{"compound": "W6P5N", "space_group": "P-62m", "method": "r²SCAN", "crystal density [g/cm^3]": 12.75, "average distance from each atom to its closest neighbor [angstrom]": 2.379, "unit-cell parameter a [angstrom]": 5.515, "c-axis lattice parameter [angstrom]": 6.290, "average distance from N to its 6 nearest neighbors [angstrom]": 2.338, "average distance from P to its 6 nearest neighbors [angstrom]": 2.437}
{"compound": "HfC2", "space_group": "Cmmm", "method": "r²SCAN", "crystal density [g/cm^3]": 10.87, "average distance from each atom to its closest neighbor [angstrom]": 1.684, "average distance from C to its 3 nearest neighbors [angstrom]": 2.022}
{"compound": "Hf2Ti2NiPd", "space_group": "Pmn21", "method": "r²SCAN", "crystal density [g/cm^3]": 9.825, "average distance from each atom to its closest neighbor [angstrom]": 2.516, "unit-cell parameter a [angstrom]": 4.300, "unit-cell edge length b [angstrom]": 6.447, "c-axis lattice parameter [angstrom]": 7.533, "average distance from Ni to its 9 nearest neighbors [angstrom]": 2.720}
{"compound": "γ-tin nitride", "method": "HSE06", "crystal density [g/cm^3]": 7.511, "average distance from each atom to its closest neighbor [angstrom]": 2.111, "unit-cell parameter a [angstrom]": 9.000, "average distance from Sn to its 4 nearest neighbors [angstrom]": 2.144, "experimental value": "density 7.42 g/cm³ (γ, spinel), a = 9.037 Å (γ, spinel)"}
{"compound": "In3Al3GaP2As5", "space_group": "Cm", "method": "HSE06", "crystal density [g/cm^3]": 4.531, "average distance from each atom to its closest neighbor [angstrom]": 2.453, "unit-cell parameter a [angstrom]": 17.88, "unit-cell edge length b [angstrom]": 4.101, "c-axis lattice parameter [angstrom]": 10.05, "∠(a, c) of the conventional cell [degrees]": 112.1}
{"compound": "Al3GaSbAs3", "space_group": "R3m", "method": "r²SCAN", "crystal density [g/cm^3]": 4.229, "average distance from each atom to its closest neighbor [angstrom]": 2.495, "unit-cell parameter a [angstrom]": 8.207, "c-axis lattice parameter [angstrom]": 10.04, "average distance from Sb to its 4 nearest neighbors [angstrom]": 2.603, "average distance from As to its 4 nearest neighbors [angstrom]": 2.483}
{"compound": "Sc2TlInSe4", "space_group": "P2/m", "method": "HSE06", "crystal density [g/cm^3]": 5.800, "average distance from each atom to its closest neighbor [angstrom]": 2.862, "average distance from In to its 6 nearest neighbors [angstrom]": 3.269, "average distance from Tl to its 6 nearest neighbors [angstrom]": 3.276}
{"compound": "Sn2PbP2Se6", "space_group": "P-3", "method": "r²SCAN", "crystal density [g/cm^3]": 5.260, "average distance from each atom to its closest neighbor [angstrom]": 2.476, "unit-cell parameter a [angstrom]": 7.364, "c-axis lattice parameter [angstrom]": 6.590, "average distance from Sn to its 6 nearest neighbors [angstrom]": 3.089, "average distance from Pb to its 6 nearest neighbors [angstrom]": 3.058}